Simulation summary

Within rev-vdW-DF2, the reaction Ti(NH3)CpCl3* → TiCpCl3* + NH3* on N/Ti-terminated TiN(100) is found to have a Ti-N distance in the transition state (breaking bond) of 2.67 Å, a magnitude of the transition state's imaginary frequency (rigid slab) of 132 cm-1, a net Bader charge on the adsorbate in the transition state of -0.83 e and a zero-point correction to the forward barrier of -0.03 eV.

Within binary-encounter-Bethe (BEB) theory on Hartree-Fock orbitals with an ωB97M-V threshold, gaseous MoO2(acac)2 (name: bis(acetylacetonato)dioxomolybdenum) (remark: not checked against measurements; Hartree-Fock's electronic state may differ from DFT's) is found to have a total electron-impact ionization cross section at 70 eV of 31.9 Å², a total electron-impact ionization cross section at 100 eV of 32.3 Å², a total electron-impact ionization cross section at 200 eV of 27.0 Å², a total electron-impact ionization cross section at 500 eV of 16.5 Å² and a total electron-impact ionization cross section at 1000 eV of 10.2 Å².

A Cl atom (in Cl4Mo; bonded to Mo; one of 4 alike) of the adsorbed product of the step O-H* + MoCl5 → O-MoCl4* + HCl on hydroxylated α-Al2O3(0001) surface with 15.3 bridging OH groups per nm² (adsorbate coverage of 0.73 per nm²) was studied in r²SCAN on r²SCAN+rVV10 geometries (remark: the product may have lower forms), where its Bader charge of Cl (ground state) equals -0.52 e, its Bader charge of Cl (with the core hole, counting its charge) equals 0.09 e, its adsorbate's gain of Bader electrons with the core hole (which overstates the charge transfer) equals 0.18 and its range of the initial-state Cl 2p3/2 shifts over the like atoms (highest less lowest) equals 0.16 eV.

Within r²SCAN+rVV10, amorphous SiO2 with OH (rearranged, 0.7 HF adsorbed per nm²) (periodic surface cell, 1.45 nm² in area) (remark: a rebuilt layer, which a real surface needn't reach; from a provisional projection; one patch of a glass that a learned potential made) is found to have a mean F-Si ICOHP (added F bonded to 1 Si) of -8.88 eV and a mean F-Si bond order ICOBI (added F bonded to 1 Si) of 0.66.